Computed values

Formula; Symmetry; System; Method; Remark; Result; observed
Ag₂CuAl; Cm, no. 8; -; PET-OMat-S (machine-learned potential); -; K0 103 GPa; -
ordered Ta₀.₅Nb₀.₅C(11-20) surface; P-6m2, no. 187; 4.7 Å thick film; DFT-PBE; -; density of states N(E) averaged over approximately EF ± 0.2 eV 0.801 states/eV per atom; -
palladium diphosphide(001) surface; C2/c, no. 15; 5.0 Å thick film; DFT-HSE06; -; calculated energy band gap 0.00 eV; bulk PdP2 (C2/c): band gap = 0.65 eV
calcite-type gallium borate; -; -; HSE06@PBE; -; "calculated largest eigenvalue gap in the neighborhood of the Fermi level 5.554 eV; calculated occupied-unoccupied gap 5.554 eV"; -
IrCo₂Ni; P3m1, no. 156; -; revPBE; -; "density of states N(E) averaged over approximately EF ± 0.4 eV 1.189 states/eV per atom; spin polarization P close to the Fermi level -28.36 %; maximum local spin moment 1.799 μB"; -
boron nitride; Fmm2, no. 42; neutral interstitial O (Oᵢ), in the boron-rich limit, using a cell of 24 atoms; DFT-r2SCAN; doubtful: it includes the strain energy of another functional's geometry; ΔEf 1.77 eV; -
titanium dioxide(001) surface; Pnma, no. 62; 9.0 Å thick film; DFT-PBE; doubtful: it includes the strain energy of another functional's geometry; γ_surf 0.65 J/m^2; TiO2 (rutile, P42/mnm): mean surface energy = 2.2 J/m² (calorimetry)
SnGeCSi5; P1; -; LAK; -; density of states N(E) averaged over approximately EF ± 0.4 eV 0.092 states/eV per atom; -
W2Si3Ge; Amm2; (010) surface, 4.6 Å film; DFT-PBE; -; "mean NN distance 2.570 Å; film thickness measured between the outermost atomic centers 3.212 Å; shortest nearest-neighbor distance 2.533 Å"; -
CoCuSi2; -; (010) film, about 11 Å thick (on the ordered crystal's own axes); rev-vdW-DF2; -; density of states N(E) averaged over approximately EF ± 0.2 eV 0.500 states/eV per atom; -
ordered In₀.₂Ga₀.₄Al₀.₄As; R3m, no. 160; -; PET-OMAD-S (machine-learned potential); without LO-TO splitting; top zone-centre optical mode 359 cm-1; -
Hf2Ti2NbN5; Cm; neutral Ti-on-Hf antisite (site 2 of 2), 30-atom cell; DFT-PBE; -; density of states N(E) averaged over approximately EF ± 0.4 eV 0.384 states/eV per atom; -